amorphous mixed oxide of indium, gallium and zinc in the atomic proportions 2:1:2, O atom (neighbours Ga at 1.85 Å (which has 4 O), Zn at 2.04 Å (4 O), In at 2.07 Å (5 O); 1.38 Å from the defect) at an O vacancy (charge +2; the missing O was bonded to 2 In and 1 Ga; nearest metals Ga at 2.0 Å, In at 2.4 Å, In at 2.4 Å, Zn at 3.1 Å and Ga at 3.3 Å) by LAK with a full core hole on r2SCAN geometries (remark: such values missed their lab check; a learned potential made the glass) => O K-edge XAS onset shift vs. the same atom in the defect-free structure -0.22 eV, O K-edge XAS centroid shift vs. the same atom in the defect-free structure 0.48 eV